Simulation summary

Crystal	Space group	Method	Result
BiZrTaO6	P-31c, no. 163	DFT-r2SCAN	Bi-site Vzz -3.85 ×10²¹ V/m²; asymmetry parameter η of the Bi EFG tensor 0.00; absolute value of eQV_zz/h at the bismuth nucleus 39.3 MHz; highest pure quadrupole resonance frequency of bismuth 6.55 MHz; Zr-site Vzz 6.04 ×10²¹ V/m²; asymmetry parameter η of the Zr EFG tensor 0.00
RbHoP4O12	P21/c	DFT-r2SCAN	Rb-site Vzz -3.14 ×10²¹ V/m²; asymmetry parameter η of the Rb EFG tensor 0.46; absolute value of eQV_zz/h at the rubidium nucleus 10.1 MHz; highest pure quadrupole resonance frequency of rubidium 5.24 MHz
TlGeBr2Cl	Cm	r²SCAN+rVV10	Br-site Vzz 25.0 ×10²¹ V/m²; asymmetry parameter η of the Br EFG tensor 0.11; absolute value of eQV_zz/h at the bromine nucleus 187 MHz; highest pure quadrupole resonance frequency of bromine 93.6 MHz; Cl-site Vzz 12.7 ×10²¹ V/m²; asymmetry parameter η of the Cl EFG tensor 0.19
Rb3BO3	P21/c, no. 14	DFT-r2SCAN	B-site Vzz 2.58 ×10²¹ V/m²; asymmetry parameter η of the B EFG tensor 0.01; absolute value of eQV_zz/h at the boron nucleus 2.53 MHz; highest pure quadrupole resonance frequency of boron 1.27 MHz
PaOsSn	P-62m, no. 189	DFT-r2SCAN	Sn-site Vzz -7.66 ×10²¹ V/m²; asymmetry parameter η of the Sn EFG tensor 0.26
CuNiInF6	P-31c, no. 163	r²SCAN+U	Cu-site Vzz 0.69 ×10²¹ V/m²; asymmetry parameter η of the Cu EFG tensor 0.00; absolute value of eQV_zz/h at the copper nucleus 3.67 MHz; highest pure quadrupole resonance frequency of copper 1.84 MHz; Ni-site Vzz 0.15 ×10²¹ V/m²; asymmetry parameter η of the Ni EFG tensor 0.00
La3Y2Rh2	C2/m	DFT-r2SCAN	Y-site Vzz 7.51 ×10²¹ V/m²; asymmetry parameter η of the Y EFG tensor 0.65; Rh-site Vzz 5.09 ×10²¹ V/m²; asymmetry parameter η of the Rh EFG tensor 0.54
KCrSnO4	Pm, no. 6	r²SCAN+U	K-site Vzz -4.36 ×10²¹ V/m²; asymmetry parameter η of the K EFG tensor 0.50; absolute value of eQV_zz/h at the potassium nucleus 6.36 MHz; highest pure quadrupole resonance frequency of potassium 3.31 MHz; Cr-site Vzz 1.68 ×10²¹ V/m²; asymmetry parameter η of the Cr EFG tensor 0.21
LiSr2Pt2Al	Ibam, no. 72	DFT-r2SCAN	Li-site Vzz -0.07 ×10²¹ V/m²; asymmetry parameter η of the Li EFG tensor 0.80; absolute value of eQV_zz/h at the lithium nucleus 0.065 MHz; highest pure quadrupole resonance frequency of lithium 0.036 MHz; Sr-site Vzz 1.52 ×10²¹ V/m²; asymmetry parameter η of the Sr EFG tensor 0.35
Ca2Mg3Pt2In	Cm, no. 8	DFT-r2SCAN	In-site Vzz -5.33 ×10²¹ V/m²; asymmetry parameter η of the In EFG tensor 0.24; absolute value of eQV_zz/h at the indium nucleus 99.4 MHz; highest pure quadrupole resonance frequency of indium 16.5 MHz
Ba2Cu2PaSe5	C2/m, no. 12	r²SCAN+rVV10	Ba-site Vzz 5.53 ×10²¹ V/m²; asymmetry parameter η of the Ba EFG tensor 0.63; absolute value of eQV_zz/h at the barium nucleus 31.5 MHz; highest pure quadrupole resonance frequency of barium 16.8 MHz; Cu-site Vzz 1.70 ×10²¹ V/m²; asymmetry parameter η of the Cu EFG tensor 0.29
NaLiS	P4/nmm, no. 129	DFT-r2SCAN	Na-site Vzz 0.077 ×10²¹ V/m²; asymmetry parameter η of the Na EFG tensor 0.00; absolute value of eQV_zz/h at the sodium nucleus 0.194 MHz; highest pure quadrupole resonance frequency of sodium 0.097 MHz; Li-site Vzz 0.00 ×10²¹ V/m²; S-site Vzz 0.85 ×10²¹ V/m²